First-principles data

## Ga3 In1 N4 (P3m1)
PBE+D3(BJ) results
directionally averaged hole effective mass (harmonic mean): 0.408 m_0

## Al1 Ga1 N1 Sb1 (R3m), at 4 GPa
r2SCAN+D4 results
remark: doubtful: the k-mesh, or the interpolation on it, may be too coarse
near-Fermi-level density of states (DOS, window half-width ≈ 0.2 eV): 0.228 states/eV per atom
Fermi velocity averaged over the Fermi surface: 9.394 10⁵ m/s